Relaxed structures from a DFT study of AlH3(N(CH3)3) adsorbed on Al-terminated Al3Ti(110) precovered with 15.0 F per nm²

They can include metastable forms and reference structures, such as a clean host or a free molecule. Learned potentials proposed many of the starting structures, and made any amorphous part.

A slab (Al67C3F21H12NTi18), relaxed in rev-vdW-DF2 with the first 48 atoms held:
122
Lattice="10.842 0 0 -2.7105 12.9145 0 0 0 30" pbc="T T F"
Al 1.355 2.152 6
Al 4.066 2.152 6
Al 6.776 2.152 6
Al 9.487 2.152 6
Al -1.355 6.457 6
Al 1.355 6.457 6
Al 4.066 6.457 6
Al 6.776 6.457 6
Al -1.355 10.762 6
Al 1.355 10.762 6
Al 4.066 10.762 6
Al 6.776 10.762 6
Al 0 0 7.355
Ti 2.711 0 7.355
Al 5.421 0 7.355
Ti 8.132 0 7.355
Ti 0 4.305 7.355
Al 2.71 4.305 7.355
Ti 5.421 4.305 7.355
Al 8.132 4.305 7.355
Al 0 8.61 7.355
Ti 2.711 8.61 7.355
Al 5.421 8.61 7.355
Ti 8.131 8.61 7.355
Al 1.355 2.152 8.71
Al 4.066 2.152 8.71
Al 6.776 2.152 8.71
Al 9.487 2.152 8.71
Al -1.355 6.457 8.71
Al 1.355 6.457 8.71
Al 4.066 6.457 8.71
Al 6.776 6.457 8.71
Al -1.355 10.762 8.71
Al 1.355 10.762 8.71
Al 4.066 10.762 8.71
Al 6.776 10.762 8.71
Ti 0 0 10.066
Al 2.711 0 10.066
Ti 5.421 0 10.066
Al 8.132 0 10.066
Al 0 4.305 10.066
Ti 2.71 4.305 10.066
Al 5.421 4.305 10.066
Ti 8.132 4.305 10.066
Ti 0 8.61 10.066
Al 2.711 8.61 10.066
Ti 5.421 8.61 10.066
Al 8.131 8.61 10.066
Al 6.794 2.134 11.417
Al 1.396 2.202 11.438
Al 4.071 2.154 11.404
Al 1.349 6.471 11.388
Al 9.462 6.455 11.45
Al 1.345 10.777 11.406
Al 9.51 2.137 11.512
Al 4.056 6.415 11.474
Al 6.768 6.447 11.547
Al -1.363 10.778 11.478
Al 4.054 10.765 11.486
Al 6.768 10.766 11.545
Ti 5.472 4.216 12.646
Ti 2.671 0.035 12.74
Ti 8.15 0.001 12.695
Al 0.079 0.123 12.694
Ti 0.002 4.371 12.683
Al 5.315 8.497 12.698
Ti 2.704 8.618 12.745
Ti 8.101 8.618 12.678
Al 5.285 0.074 12.803
Al 8.157 4.173 12.772
Al 2.782 4.428 12.809
Al 0.093 8.635 12.793
F 6.61 0.11 14.046
F -1.235 8.564 14.053
Al 3.922 2.222 14.185
Al 1.359 6.477 14.151
Al 1.331 10.827 14.156
Al 6.749 10.759 14.321
F 0.608 3.2 14.436
F 7.083 8.968 14.506
F 6.354 12.521 14.538
Al 6.462 5.642 14.644
Al -1.172 5.684 14.716
Al 9.585 2.854 14.797
Al 6.433 2.996 14.825
Al 3.782 7.255 14.847
Al 1.392 1.476 14.892
Al 3.7 9.877 14.863
Al -1.056 11.717 14.868
F 8.068 6.391 15.195
F 7.978 2.21 15.368
F 5.299 10.507 15.409
F 8.207 10.995 15.394
F 5.218 1.931 15.575
F 2.692 2.462 15.645
F 2.603 6.137 15.603
F 0.024 6.706 15.561
F 5.34 6.683 15.599
F 0.064 10.519 15.586
F 2.615 11.094 15.592
F 10.493 1.561 15.664
F 9.609 4.288 15.932
F 6.593 4.377 16.022
F 1.588 0.082 16.152
F 3.743 8.586 16.157
H 9.126 0.034 17.1
H 4.728 12.497 17.472
H 6.065 11.35 17.843
C 5.771 12.414 17.807
H 9.214 2.67 18.117
H 6.593 1.951 18.38
H 10.66 0.567 18.869
N 8.616 0.11 19.149
Al 8.048 2.089 19.063
C 10.029 0.03 19.589
H 7.643 11.892 19.649
H 3.994 12.375 19.77
C 5.036 12.305 20.109
H 5.331 11.243 20.173
H 10.129 0.502 20.575
H 8.116 2.477 20.621
H 5.125 12.774 21.097

A slab (Al66F21Ti18), relaxed in rev-vdW-DF2 with the first 48 atoms held:
105
Lattice="10.842 0 0 -2.7105 12.9145 0 0 0 27.5" pbc="T T F"
Al 1.355 2.152 6
Al 4.066 2.152 6
Al 6.776 2.152 6
Al 9.487 2.152 6
Al -1.355 6.457 6
Al 1.355 6.457 6
Al 4.066 6.457 6
Al 6.776 6.457 6
Al -1.355 10.762 6
Al 1.355 10.762 6
Al 4.066 10.762 6
Al 6.776 10.762 6
Al 0 0 7.355
Ti 2.711 0 7.355
Al 5.421 0 7.355
Ti 8.132 0 7.355
Ti 0 4.305 7.355
Al 2.71 4.305 7.355
Ti 5.421 4.305 7.355
Al 8.132 4.305 7.355
Al 0 8.61 7.355
Ti 2.711 8.61 7.355
Al 5.421 8.61 7.355
Ti 8.131 8.61 7.355
Al 1.355 2.152 8.71
Al 4.066 2.152 8.71
Al 6.776 2.152 8.71
Al 9.487 2.152 8.71
Al -1.355 6.457 8.71
Al 1.355 6.457 8.71
Al 4.066 6.457 8.71
Al 6.776 6.457 8.71
Al -1.355 10.762 8.71
Al 1.355 10.762 8.71
Al 4.066 10.762 8.71
Al 6.776 10.762 8.71
Ti 0 0 10.066
Al 2.711 0 10.066
Ti 5.421 0 10.066
Al 8.132 0 10.066
Al 0 4.305 10.066
Ti 2.71 4.305 10.066
Al 5.421 4.305 10.066
Ti 8.132 4.305 10.066
Ti 0 8.61 10.066
Al 2.711 8.61 10.066
Ti 5.421 8.61 10.066
Al 8.131 8.61 10.066
Al 6.791 2.18 11.393
Al 9.485 2.171 11.419
Al 1.358 6.46 11.381
Al 4.066 6.45 11.435
Al 6.79 6.46 11.407
Al 6.779 10.763 11.393
Al 4.072 2.131 11.538
Al 1.377 2.153 11.535
Al -1.328 6.468 11.46
Al 1.338 10.735 11.497
Al -1.36 10.792 11.545
Al 4.065 10.764 11.47
Ti 2.644 0.004 12.74
Al 5.563 0.041 12.72
Ti 8.145 0.011 12.704
Al 10.747 0.113 12.695
Ti 5.396 4.343 12.731
Al 2.745 4.372 12.73
Al 0.015 8.571 12.711
Al 5.608 8.591 12.726
Ti 8.205 8.59 12.717
Ti 0.05 4.243 12.769
Al 7.994 4.364 12.752
Ti 2.693 8.63 12.782
F 9.275 4.475 14.006
Al 1.398 6.438 14.017
F 4.325 8.498 13.982
Al 6.802 2.237 14.109
Al 6.919 10.676 14.078
F 1.57 12.513 14.126
Al 6.819 6.515 14.209
Al 1.715 10.631 14.431
Al 1.21 1.791 14.535
F 1.979 0.174 14.718
F 0.525 3.415 14.665
Al -1.441 9.93 14.748
Al 4.309 3.057 14.815
Al 4.335 5.671 14.825
Al -1.531 7.292 14.808
F 2.134 9.006 14.934
Al 4.608 11.848 14.942
Al 9.078 0.955 14.983
F 2.739 6.406 15.3
F 0.038 6.471 15.267
F 0.138 10.682 15.317
F 2.736 2.379 15.395
F 5.624 10.414 15.418
F 5.481 1.888 15.52
F 8.124 2.427 15.459
F 8.217 11.062 15.486
F 8.101 6.251 15.626
F 5.524 6.763 15.606
F 3.041 11.257 15.612
F -0.157 1.281 15.737
F 4.212 4.366 16.124
F -1.294 8.627 16.063
F 5.453 12.857 16.27
